First-principles data

Within PBEsol, HfTiSiGe [Pm] is found to have a shortest distance from Hf to its first shell of neighbours of 2.614 Å and a longest distance from Hf to its first shell of neighbours of 2.864 Å.

MgHfSi2O7 [C2] was studied in PBE, where its shortest distance from Hf to its first shell of neighbours equals 2.050 Å and its longest distance from Hf to its first shell of neighbours equals 2.151 Å.

TiHfSi2 [P21/m, no. 11] was studied in LDA, where its shortest distance from Hf to its first shell of neighbours equals 2.613 Å and its longest distance from Hf to its first shell of neighbours equals 2.796 Å.

Within PBEsol, MoHfCN [Pm, no. 6] is found to have a shortest distance from Hf to its first shell of neighbours of 2.094 Å and a longest distance from Hf to its first shell of neighbours of 2.276 Å.

Within PBE, Ti3HfO8 [Cm, no. 8] is found to have a shortest distance from Hf to its first shell of neighbours of 1.952 Å and a longest distance from Hf to its first shell of neighbours of 2.341 Å.

Within PBE, HfZr2TiSi4 [Pm] is found to have a shortest distance from Hf to its first shell of neighbours of 2.664 Å and a longest distance from Hf to its first shell of neighbours of 2.896 Å.

WHfO4 [Pc, no. 7] was studied in PBE, where its shortest distance from Hf to its first shell of neighbours equals 2.055 Å and its longest distance from Hf to its first shell of neighbours equals 2.186 Å.

TaHfC2 [Pm, no. 6] was studied in r2SCAN, where its shortest distance from Hf to its first shell of neighbours equals 2.282 Å and its longest distance from Hf to its first shell of neighbours equals 2.308 Å.

Within PBE, TiHf2GeSi4 [Pm, no. 6] is found to have a shortest distance from Hf to its first shell of neighbours of 2.710 Å and a longest distance from Hf to its first shell of neighbours of 3.112 Å.

Within PBEsol, ZrHfSr2N4 [C2/m, no. 12] is found to have a shortest distance from Hf to its first shell of neighbours of 2.242 Å and a longest distance from Hf to its first shell of neighbours of 2.245 Å.

Zr4HfN5 [C2/m, no. 12] was studied in PBE, where its shortest distance from Hf to its first shell of neighbours equals 2.255 Å and its longest distance from Hf to its first shell of neighbours equals 2.255 Å.

Ti2HfSr3O9 [P4/mmm, no. 123] (+4.5% [100]/[001] shear strain) was studied in PBE, where its shortest distance from Hf to its first shell of neighbours equals 2.014 Å and its longest distance from Hf to its first shell of neighbours equals 2.110 Å.